- Ag3InF6 (P21/c): r²SCAN Ag 4d electron count per atom (filled states) 9.9, mean energy of the filled silver 4d states measured from the valence band edge -0.81 eV, In 5s electron count per atom (filled states) 0.4, mean energy of the filled indium 5s states measured from the valence band edge -6.37 eV, In 5p electron count per atom (filled states) 0.5, mean energy of the filled indium 5p states measured from the valence band edge -4.79 eV
- Ac1 S3 Si1 (P2_1/c): r2SCAN + spin-orbit coupling spin splitting of the valence band 0.00 meV, spin-splitting coefficient αVB 0.00 eV Å, conduction-band spin splitting 0.00 meV, conduction band spin splitting parameter αc 0.00 eV Å
- Cr1 Pt1 Zn2 (Fm-3m): r²SCAN density of states at the Fermi level 0.22 per eV per atom
- Au1 Cd2 O6 Pu1 (C2/m): r2SCAN+U Pu 5f electron count per atom (filled states) 4.9, mean energy of the filled plutonium 5f states measured from the valence band edge -1.68 eV, O 2p electron count per atom (filled states) 4.9, mean energy of the filled oxygen 2p states measured from the valence band edge -3.20 eV
- Au1 Br2 Li1 (R-3m): HSE06 calculated minimum direct band gap 3.88 eV, bandgap calculated with spin–orbit coupling (SOC) 3.39 eV, calculated minimum vertical band gap in the presence of SOC 3.62 eV
- Ca1 Mg3 Sr3 (Cmmm): r²SCAN mean atomic volume 40 Å³/atom
- Cl6 K1 Np1 (P-31c): HSE06 calculated bandgap energy 2.7 eV
- As2 Cl1 Gd5 O10 (C2/m): r²SCAN splitting between the top valence band and the next same-spin band 0.00 eV